RuCpEt(CO)2 adsorbed on hydroxylated monoclinic ZrO2(-111), with 4.5 bridging OH per nm² (molecular adsorption, coverage 0.75 nm⁻²) was studied in r2SCAN+rVV10, where its shortest interfacial O-Zr bond, adsorbate O to substrate Zr equals 2.59 Å, its length of the shortest O-H···O H-bond, measured from the surface H atom to the acceptor equals 1.92 Å and its maximum change in Ru–C bond length upon adsorption equals -0.016 Å.
Within r2SCAN+rVV10, H2O adsorbed at the bare (100) facet of ZrN (molecular adsorption, coverage 0.73 nm⁻²) (remark: the program warned about an electronic state) is found to have a shortest interfacial O-Zr bond, adsorbate O to substrate Zr of 2.42 Å and a maximum change in O–H bond length upon adsorption of 0.010 Å.